formula, system, functional, remark, result
the reaction Al(N(CH3)2)(CH3)2* → Al(N(CH3)2)(CH3)* + CH3* on Mo(111), -, optB88-vdW//rev-vdW-DF2, this method puts whole depositions too far uphill, ΔrE for separately adsorbed species 0.06 eV
"O-transfer step from adsorbed WO2 to the W(110) surface, WO2* → WO* + O*", -, rev-vdW-DF2, this method puts whole depositions too far uphill, ΔrE for separately adsorbed species 0.20 eV
surface reaction BHOC(CH3)(CHC(CH3)(O))_ads → acac_ads + BH_ads on Ru(10-15), acac: acetylacetonate, RPBE//rev-vdW-DF2, not checked against measurements, ΔrE for separately adsorbed species -0.38 eV
Rh(CH2CHCH2)(CH2CHCH)* fragmentation step giving Rh(CH2CHCH2)* + CH2CHCH* on an Rh(211) slab, -, RPBE//rev-vdW-DF2, this method puts whole depositions too far uphill, ΔrE for separately adsorbed species -0.07 eV
amorphous SiO2 with 4.1 OH per nm², "reaction O-H* + Ru(EtCp)2 → O-Ru(EtCp)* + EtCpH (Ru(EtCp)2 = bis(ethylcyclopentadienyl)ruthenium) at a full inhibitor layer of methanesulfonic acid (bound by MeSO3H + OH* → CH3SO3* + H2O; 3.4 per nm²), less one molecule per cell,, 1.45 nm² cell", optB88-vdW//r²SCAN+rVV10, not checked against measurements; one patch of a glass that a learned potential made; the slab has a lower form, energy of the adsorbed products relative to the separated reactants 0.61 eV; overall energy change of reaction from isolated reactants to isolated products 1.40 eV
Si(111) covered by 1 ML Cl (one per top Si atom), "etch step (*Si)2SiCl2 + F(g) → (*Si)SiCl2F + *Si• (F• breaking the Si-Si back bond; once the site has reacted with 1 Cl2), 1.15 nm² cell", HSE06-D3(BJ)//r²SCAN+rVV10, not checked against measurements; an adsorbed atom starts beneath the surface; includes the strain of a crowded layer; other bonds change too, product energy with respect to the separated reactants -4.40 eV
"Ir(111), with a quarter layer of O in fcc hollows (2×2)", "etch step *Ir + *OH + HCl(g) → *Ir-Cl + H2O(g) (HCl turning OH into H2O; once the site has reacted with 1 HCl), 1.02 nm² cell", RPBE//r²SCAN+rVV10, not checked against measurements, "ΔEr from isolated reactants to desorbed products -0.91 eV; best-site net reaction energy including product desorption, relative to the separated reactants -0.90 eV; reaction energy before product desorption, relative to the separated reactants -1.21 eV"
"otherwise H-covered Si(001)-2×1, with its top three layers of Ge", "reaction Cl* + H* → HCl(g) (recombinative desorption; both atoms leave one Ge atom) with both atoms from the first of two neighbouring top atoms that aren't dimerised (GeH-Cl and GeH-H), 2.36 nm² cell", RPBE//r²SCAN+rVV10, not checked against measurements, "reaction energy including product desorption 0.72 eV; reaction energy ΔE before by-product desorption, products adsorbed 0.68 eV; E_des of the gaseous product 0.04 eV"